First-principles data

compound & system & functional & remark & result \\
\hline
F_O defect in a-Ga-Zn-O (Ga/Zn = 2/1) & site: O, original coordination: 3 Ga (1.86, 1.92, 2.02 Å), Fermi level: CBM, reference states: ½F$_2$ and ½O$_2$ & HISS & a learned potential made the glass; not checked against measurements; one site in one model & charged-state formation energy (q = +1) 0.08 eV; charged-state formation energy (q = -1) -0.50 eV \\
CC(C)O_ads on molybdenum (111) & - & RPBE//rev-vdW-DF2 & the same calculation in rev-vdW-DF2 missed its lab check & formation energy relative to CH$_4$(g), H$_2$O(g) and H$_2$(g) 4.58 eV \\
substitutional fluorine impurity (F_O) in amorphous In-Ga-Zn-O of composition In:Ga:Zn = 3:2:1 & O position, pre-defect bond distances (Å): 1.88 (Ga), 1.98 (Zn), 2.36 (In), 2.58 (In), E$_C$ − E$_F$ = 0, ref. ½F$_2$ and ½O$_2$ & DFT-HSE06 & a learned potential made the glass; not checked against measurements; one site in one model; includes a lasting rearrangement of the glass & charged-state formation energy (q = -1) 0.38 eV \\
AlH(CH3) adsorbed on Al/Ir-terminated IrAl(110) & - & optB88-vdW//rev-vdW-DF2 & the same calculation in rev-vdW-DF2 missed its lab check; a bond is so stretched that an adsorbate may be little more than its pieces & E$_f$ relative to Al(s) and CH$_4$(g) -1.85 eV \\
an O vacancy near the interface of amorphous Al2O3 on amorphous In3GaZn2O8 & 2.1 Å into the amorphous Al2O3 from interface 2, at a site bonded to 2 Al, Fermi level at the VBM of amorphous In3GaZn2O8, against O2 molecules & DFT-r2SCAN & one site in one model; not checked against measurements & ΔH$_f$ (q = +1) 4.33 eV; ΔH$_f$ (q = 0) 5.99 eV \\
near-interface O vacancy in a-Al$_2$O$_3$/β-Ga$_2$O$_3$($\bar{2}$01) & 1.9 Å into the amorphous Al2O3 from interface 2, at a site bonded to 3 Al, Fermi level at the VBM of β-Ga2O3, against O2 molecules & DFT-HSE06 & one site in one model; a lower structure may be missing; not checked against measurements & ΔH$_f$ (q = +2) -2.52 eV \\
SiHCl adsorbed on Si-terminated tetragonal MoSi2(112) & - & rev-vdW-DF2 & this method missed its lab check & formation energy relative to SiH$_4$(g), HCl(g) and H$_2$(g) -1.48 eV \\
fluorine substituting for oxygen in amorphous InGaZnO$_4$ generated with a cooling rate of 3 K/ps & O site with d(O–Ga) = 1.90 Å, d(O–Zn) = 1.92, 2.01 Å and d(O–In) = 2.30 Å in the defect-free cell, ε$_F$ at CBM, μ = ½E(F$_2$) and ½E(O$_2$) & DFT-r2SCAN & a learned potential made the glass; not checked against measurements; one site in one model & charged-state formation energy (q = +1) -0.69 eV \\
O vacancy near the interface of SiO$_2$ on the (0001) and (000-1) faces of 4H-SiC & 4.3 Å into the amorphous SiO2 from interface 2, the C face, (000-1), of 4H-SiC against SiO2, at a site bonded to 2 Si, Fermi level at the VBM of 4H-SiC, against O2 molecules & DFT-HSE06 & one site in one model; not checked against measurements & ΔH$_f$ (q = 0) 5.71 eV \\
interstitial O in amorphous In-Zn oxide (In:Zn = 1:3) & at a site where it rests at charge 0 as a peroxide ion, with O bonded to Zn at 2.07 Å, In at 2.28 Å, In at 2.41 Å, and O bonded to Zn at 2.05 Å, Zn at 2.10 Å, In at 2.22 Å, Fermi level at the conduction band minimum, against ½O2 & DFT-HSE06 & a learned potential made the glass; not checked against measurements, and a related check on crystals missed; one site in one model & charged-state formation energy (q = -2) -0.55 eV \\
interstitial O in a non-crystalline In-Ga-Zn mixed oxide (In:Ga:Zn = 2:3:1 by moles of metal) & site forming a peroxide in charge state 0, one O bonded to Ga (1.89 Å) and In (2.37 Å), the other to Ga (1.94 Å) and In (2.20 Å), Fermi level at the CBM, relative to ½O$_2$ & DFT-r2SCAN & a learned potential made the glass; not checked against measurements, and a related check on crystals missed; one site in one model & charged-state formation energy (q = 0) 0.84 eV; charged-state formation energy (q = -2) -0.64 eV \\
N$_2$ molecule at an interstitial site in amorphous InGaZnO with an In:Ga:Zn ratio of 4:2:3 & at a void-edge site hosting molecular N$_2$ at q = 0, neither N coordinated to a metal, E$_F$ = E$_C$, N$_2$ gas reference & HSE06 (relaxed in HSE06) & a learned potential made the glass; not checked against measurements; without dispersion; one site in one model & charged-state formation energy (q = 0) 2.35 eV \\
N on O's site in amorphous In-Ga-Zn oxide (In:Ga:Zn = 1:2:1) & mean over sites, Fermi level at the conduction band minimum, against ½N2 and ½O2 & DFT-HSE06 & a learned potential made the glass; not checked against measurements, and a related check on crystals missed & charged-state formation energy (q = +1) 5.59 eV; charged-state formation energy (q = -1) 3.64 eV \\
CHCHCCH_ads on ruthenium (10$\bar{1}$5) & - & RPBE//rev-vdW-DF2 & the same calculation in rev-vdW-DF2 missed its lab check & formation energy ΔE$_f$ with respect to gaseous CH$_4$ and H$_2$ 4.79 eV \\
N(ads) on Ir(111) predosed with C to 3.9 atoms per nm² & cell cross-section 1.03 nm^2 & rev-vdW-DF2 & this method missed its lab check on clean surfaces; the search may have missed a lower arrangement of the layer & formation energy ΔE$_f$ with respect to gaseous NH$_3$ and H$_2$ 1.06 eV; change in adsorption energy relative to the clean surface (positive = weaker binding) 0.56 eV \\
Hf(NH3)CpCl2 adsorbed on Hf/N-terminated HfN(100) & - & optB88-vdW//rev-vdW-DF2 & the same calculation in rev-vdW-DF2 missed its lab check; the program warned about an electronic state; some starts fell apart, so it may be short-lived & formation energy relative to Hf(s), CH$_4$(g), HCl(g), NH$_3$(g) and H$_2$(g) -1.36 eV \\
hydrogen interstitial near the interface between monoclinic HfO$_2$(001) and amorphous SiO$_2$ & 6.3 Å into the amorphous SiO2 from interface 1, bonded to 1 O at charge +1, bonded to 1 Si at charge -1, Fermi level at the VBM of monoclinic HfO2, against H2 molecules & HISS & one site in one model; not checked against measurements & ΔH$_f$ (q = +1) -2.88 eV; ΔH$_f$ (q = 0) 2.30 eV \\
CHCHC adsorbed on Al-terminated γ-TiAl(110) & - & optB88-vdW//rev-vdW-DF2 & the same calculation in rev-vdW-DF2 missed its lab check & formation energy ΔE$_f$ with respect to gaseous CH$_4$ and H$_2$ 3.22 eV \\
interstitial O$_2$ molecule in a-InZnO with In:Zn = 1:2 & adjacent to a void, where the 0 charge state is a spin-triplet O$_2$ molecule with one O coordinated to In at 2.62 Å and the other to no cation, E$_F$ at the conduction band edge, with respect to gaseous O$_2$ & DFT-HSE06 & a learned potential made the glass; not checked against measurements, and a related check on crystals missed; without dispersion; one site in one model & charged-state formation energy (q = 0) 0.84 eV; charged-state formation energy (q = -1) 0.19 eV; charged-state formation energy (q = -2) -0.19 eV \\
CH3N(CH2)CH2CH2N(CH3)CH3 adsorbed on Ni/Si-terminated NiSi(111) & - & rev-vdW-DF2 & this method missed its lab check & formation energy relative to CH$_4$(g), NH$_3$(g) and H$_2$(g) 4.26 eV \\
Nb(CH3)3 adsorbed on Si-terminated NbSi2(10-12) & - & optB88-vdW//rev-vdW-DF2 & the same calculation in rev-vdW-DF2 missed its lab check; the surface itself rearranges & energy of formation from Nb(s), CH$_4$(g) and H$_2$(g) 1.37 eV \\
Al(CH$_3$)$_3$F on Al-terminated Al$_3$Ti(110) & - & rev-vdW-DF2 & this method missed its lab check & E$_{form}$ using solid Al and CH$_4$, HF and H$_2$ gases as references -0.51 eV \\
adsorbed Pt(CH$_2$)(CH$_3$)(CO)$_2$ on the Si-terminated (011) facet of PtSi (axes chosen so that b < a < c) & - & rev-vdW-DF2 & this method missed its lab check & E$_{form}$ using solid Pt and CH$_4$, H$_2$O and H$_2$ gases as references 4.71 eV \\
interstitial Cl in amorphous Ga2O3 & at a site where it rests at charge -1 as a chloride ion, with Cl bonded to Ga at 2.20 Å, Fermi level at the conduction band minimum, against ½Cl2 & HSE06 (relaxed in HSE06) & a learned potential made the glass; not checked against measurements; one site in one model & charged-state formation energy (q = -1) -1.53 eV \\
Rh(cyclo[C(CH2)CHCHCHCH])(chd) adsorbed on Rh(211) & chd: 1,3-cyclohexadiene & r2SCAN+rVV10//rev-vdW-DF2 & the same calculation in rev-vdW-DF2 missed its lab check; a bond is so stretched that an adsorbate may be little more than its pieces; the slab's lower magnetic state isn't used & energy of formation from Rh(s), CH$_4$(g) and H$_2$(g) 9.87 eV \\
SiI$_2$OCH(CH$_3$)$_2$ adsorbed on the silicon-terminated (021) face of the C49 polymorph of TiSi$_2$ (a axis shortest, b axis longest) & - & rev-vdW-DF2 & this method missed its lab check & E$_{form}$ relative to CH$_4$, H$_2$O, SiH$_4$, HI and H$_2$ gases -1.39 eV \\
CHCHCHCHCHC/RuSi(110) (CsCl-type, Ru/Si-terminated) & - & rev-vdW-DF2 & this method missed its lab check & formation energy ΔE$_f$ with respect to gaseous CH$_4$ and H$_2$ 7.17 eV \\
N_O defect in a-In-Zn-O (In/Zn = 5/1) & site: O, original coordination: 3 In (2.06, 2.13, 2.24 Å), Fermi level: CBM, reference states: ½N$_2$ and ½O$_2$ & DD-PBE0 & a learned potential made the glass; not checked against measurements, and a related check on crystals missed; a single hole may be bound too weakly; one site in one model & charged-state formation energy (q = 0) 4.41 eV \\
Ru(acac)(CO)2 adsorbed on Al-terminated RuAl(100) & acac: acetylacetonate & RPBE//rev-vdW-DF2 & the same calculation in rev-vdW-DF2 missed its lab check & E$_{form}$ using solid Ru and CH$_4$, H$_2$O and H$_2$ gases as references 7.81 eV \\
cyclo[CCCHCHCH] on Ni-terminated δ-Ni$_2$Si(100) (axes b < a < c) & - & optB88-vdW//rev-vdW-DF2 & the same calculation in rev-vdW-DF2 missed its lab check & formation energy ΔE$_f$ with respect to gaseous CH$_4$ and H$_2$ 5.94 eV \\
C2 adsorbed on Si-terminated ZrSi2(021) (axes c < a < b) & - & RPBE//rev-vdW-DF2 & the same calculation in rev-vdW-DF2 missed its lab check & formation energy ΔE$_f$ with respect to gaseous CH$_4$ and H$_2$ 3.90 eV \\
CF2C(O)CHC(CF)O adsorbed on Cu(111) & - & rev-vdW-DF2 & this method missed its lab check & formation energy relative to H$_2$O(g), CH$_4$(g), HF(g) and H$_2$(g) 10.67 eV \\